First-principles data

MgPb4SSe4 [I4/m], +1% biaxial strain in the (001) plane, other dimensions held / GLLB-SC / effective mass of electrons: 0.24 m₀
Ca2LiGe3Al4 [P-4m2] / r2SCAN+rVV10 / D(E) averaged from about 0.2 eV below to about 0.2 eV above E_F: 0.336 states/eV per atom
Al1 In1 S6 W1 [No. 163] / r2SCAN / formation energy per atom: -0.65 eV per atom
Au1 O2 Sr1 [No. 12] / PBEsol / calculated minimum direct energy gap: 1.733 eV
F5 In1 Mg1 [No. 71] / r2SCAN / formation energy per atom: -3.18 eV per atom
C4H11NO2Te [No. 31], P = 6 GPa / PET-OMAD-S+D3(BJ) (machine-learned potential) / cell volume per atom: 6.9 A^3/atom
Cd1 Se5 Sn4 [No. 87] / LDA / calculated energy gap: 0.00 eV
S1 Se1 Zr1 [No. 115], uniaxial [100] strain of +1% / HSE06 / calculated energy gap: 0.74 eV [measured: S1 Se1 Zr1 (P-3m1): band gap = 1.46 eV (single crystal, n-type, approximate)]